DFT results

When the Va_Cu (q = 0) defect in tetragonal Cu2SiTe4 (space group #121) (35-atom host supercell, chemical potentials taken from the elemental phases) is calculated with HSE (remark: doubtful: it includes the strain energy of another functional's geometry), the formation energy E_f is 1.3 eV. When a neutral Au vacancy in Y3RuAu2 (space group P4/mmm) (24-atom cell, from the pure elements) is calculated with GGA-PBEsol (remark: doubtful), the formation energy E_f is 1.9 eV. We ran GGA-PBEsol on the Va_La (q = 0) defect (next to 5 As and 1 Bi) in tetragonal La5As4Bi (space group #139) (30-atom host supercell, chemical potentials taken from the elemental phases) and found that its formation energy E_f is 5.2 eV. When the Va_P (q = 0) defect (site 4 of 4) in rhombohedral Cu4GaP10 (space group #160) (30-atom host supercell, chemical potentials taken from the elemental phases) is calculated with SevenNet-l3i5 (machine-learned potential), the formation energy E_f is 1.2 eV. When the Ag_i (q = 0) defect in cubic Ag7Sn (space group #225) (32-atom supercell, Sn-rich conditions) is calculated with r²SCAN+rVV10+SOC, the formation energy E_f is 3.2 eV. We ran AM05 on the He_i (q = 0) defect in orthorhombic Rb2Mg3GeP4 (space group #21) (30-atom host supercell, chemical potentials taken from the elemental phases) (remark: doubtful: it includes the strain energy of another functional's geometry) and found that its formation energy E_f is 0.5 eV. We ran GGA-PBEsol on the Va_N (q = 0) defect (5-fold site) in cubic ScZr6N8 (space group #225) (30-atom host supercell, chemical potentials taken from the elemental phases) and found that its formation energy E_f is 3.4 eV. When the Va_Ga (q = 0) defect (next to 3 N) in monoclinic Ga3Al5N4P4 (space group #6) (32-atom host supercell, chemical potentials taken from the elemental phases) is calculated with r²SCAN, the formation energy E_f is 4.0 eV. We ran r²SCAN on the Va_Pt (q = 0) defect (6-fold site) in monoclinic La2Pt6Pd2P (space group #8) (33-atom host supercell, chemical potentials taken from the elemental phases) and found that its formation energy E_f is 1.1 eV. We ran GGA-PBEsol on the C_i (q = 0) defect in tetragonal Fe3Pt4Ni5 (space group #115) (48-atom host supercell, chemical potentials taken from the elemental phases) and found that its formation energy E_f is 1.2 eV. When the Si_Sn (q = 0) defect (next to 1 C) in monoclinic Sn2Si4C3Ge3 (space group #6) (24-atom host supercell, chemical potentials taken from the elemental phases) is calculated with PET-MAD-S 1.6 (machine-learned potential), the formation energy E_f is -0.8 eV. We ran GGA-PBEsol on the Ga_Se (q = 0) defect (site 1 of 2) in trigonal Ga3AlSe2S2 (space group #156) (32-atom host supercell, chemical potentials taken from the elemental phases) (remark: doubtful: it includes the strain energy of another functional's geometry) and found that its formation energy E_f is 2.9 eV. We ran r²SCAN on a neutral Ti vacancy (4-fold site) in Ti4ZnN2 (space group Cmcm) (42-atom cell, from the pure elements) and found that its formation energy E_f is 4.8 eV. When the Va_Rh (q = 0) defect in cubic Li2RhGa (space group #216) (32-atom host supercell, chemical potentials taken from the elemental phases) is calculated with rSCAN (remark: doubtful: it includes the strain energy of another functional's geometry), the formation energy E_f is 1.3 eV. We ran PET-OMat-S (machine-learned potential) on the Nb_Zr (q = 0) defect in tetragonal ZrNbGe2Sb2 (space group #99) (24-atom host supercell, chemical potentials taken from the elemental phases) and found that its formation energy E_f is 0.9 eV. We ran HSE on the Va_Ag (q = 0) defect in monoclinic CsRbAgSb (space group #11) (32-atom host supercell, chemical potentials taken from the elemental phases) (remark: doubtful: it includes the strain energy of another functional's geometry) and found that its formation energy E_f is 1.3 eV. When the Va_Ta (q = 0) defect (site 2 of 2) in tetragonal Ta2MoAlN2 (space group #129) (48-atom host supercell, chemical potentials taken from the elemental phases) is calculated with r²SCAN+D3(BJ) (remark: doubtful), the formation energy E_f is 0.1 eV. We ran HSE on a neutral O vacancy (site 1 of 3) in CaRuPb2O6 (space group P21/c) (40-atom cell, from the pure elements) (remark: doubtful: it includes the strain energy of another functional's geometry) and found that its formation energy E_f is 1.1 eV. We ran rVV10 on the S_As (q = 0) defect in gersdorffite (NiAsS) (space group #198) (24-atom host supercell, chemical potentials taken from the elemental phases) (remark: doubtful: it includes the strain energy of another functional's geometry) and found that its formation energy E_f is 0.0 eV. We ran LDA on a neutral S interstitial in Ge7S3SeTe3 (space group P1) (70-atom cell, from the pure elements) (remark: doubtful: it includes the strain energy of another functional's geometry) and found that its formation energy E_f is 0.5 eV. When the Va_As (q = 0) defect (site 2 of 4) in orthorhombic In3Ga2AlAs6 (space group #25) (24-atom host supercell, chemical potentials taken from the elemental phases) is calculated with SCAN+rVV10 (remark: doubtful: it includes the strain energy of another functional's geometry), the formation energy E_f is 2.8 eV. When the Va_K (q = 0) defect (site 1 of 2) in monoclinic K2PbHfSe4 (space group #10) (32-atom host supercell, chemical potentials taken from the elemental phases) is calculated with GGA-PBEsol, the formation energy E_f is 2.1 eV. When the Va_Sr (q = 0) defect in cubic Sr3AlO (space group #221) (40-atom host supercell, chemical potentials taken from the elemental phases) is calculated with r²SCAN+D4 (remark: doubtful: it includes the strain energy of another functional's geometry), the formation energy E_f is 1.9 eV. When the Li_i (q = 0) defect in trigonal TiSi3TaC5 (space group #156) (40-atom host supercell, chemical potentials taken from the elemental phases) is calculated with SOGGA11, the formation energy E_f is 0.1 eV.